Simulation summary

[r2SCAN on HSE06 geometries] silicon (Si), Zn-C pair (Zn_Si–C_Si), charge 0, spin 1, about C3v symmetry, nucleus: Si with 3 Si at 2.35 Å and 1 Zn at 2.55 Å, with the most spin, mean of 3 alike: net spin within the atom's Voronoi cell = 0.233 electrons
[r2SCAN on HSE06 geometries] monoclinic HfO2 (P21/c), interstitial O, charge +1, spin 1/2, about C1 symmetry, nucleus: Hf with 7 O at 2.05 to 2.26 Å, 3.22 Å from the atom with the most spin: net spin within the atom's Voronoi cell = -0.001 electrons
[PBEsol on HSE06 geometries] 4H-silicon carbide (P6₃mc), vacancy-vacancy pair (V_C–V_C), 4H polytype, charge +1, spin 1/2, on the hexagonal site of C and the quasi-cubic site of C, about Cs symmetry, nucleus: Si with 2 C at 2.02 to 2.03 Å and 3 Si at 2.38 to 2.64 Å, 2.62 Å from the atom with the most spin: net spin within the atom's Voronoi cell = 0.113 electrons
[DD-PBE0 on HSE06 geometries] alpha-quartz silica (P3₂21), Li-vacancy pair (Liᵢ–V_Si), charge -2, spin 1/2, about C1 symmetry, nucleus: Si with 4 O at 1.60 to 1.64 Å, 1.6 Å from the atom with the most spin (remark: HSE06, which gave the structure, may spread the hole too far): net spin within the atom's Voronoi cell = 0.002 electrons
[PBEsol on HSE06 geometries] beta-silicon nitride, P-B pair (P_Si–B_Si), charge -1, spin 1/2, about C1 symmetry, nucleus: P with 4 N at 1.67 to 1.79 Å, part of the defect and with the most spin (remark: this charge is never the stable one): net spin within the atom's Voronoi cell = 0.331 electrons
[HSE06] zinc-blende Si₀.₅Ge₀.₅ (F4̄3m), vacancy-B pair (V_Si–B_Ge), an ordered alloy, charge 0, spin 1/2, about Cs symmetry, nucleus: Si with 4 Ge at 2.40 to 2.41 Å, 6.06 Å from the atom with the most spin: net spin within the atom's Voronoi cell = 0.015 electrons, local s-channel spin population (PAW-sphere projection) = 0.001 electrons, site-projected net spin of p character (PAW sphere) = 0.005 electrons
[DD-PBE0 on HSE06 geometries] HfZrO4 (Pc), Fe on Hf's site, polar orthorhombic phase, Hf and Zr in alternate (001) planes, charge +2, spin 2, about C1 symmetry, nucleus: Zr with 7 O at 2.01 to 2.35 Å, 3.28 Å from the atom with the most spin (remark: a lower, rearranged state exists; the ground state is unsure): net spin within the atom's Voronoi cell = 0.005 electrons